Calculated properties

| Formula | System | Theory | Remark | r(O-H) [Å] | r(O-Si) [Å] | Oxygen–yttrium bond distance to the adsorbate [Å] | H···O distance of the donated hydrogen bond [Å] |
|---|---|---|---|---|---|---|---|
| α-cristobalite SiO2(101) with 4.9 single silanols per nm² | surface O atom (bonded to H and Si, and to Y of the adsorbate; donating an H bond to O; 0.1 Å below the adsorbate-free surface's top heavy atom) beside the adsorbed product of the step O-H* + Y(MeCp)3 → O-Y(MeCp)2* + MeCpH, coverage 0.61 per nm² | r²SCAN+rVV10 | the product may have lower forms | 0.98 | 1.67 | 2.47 | 2.16 |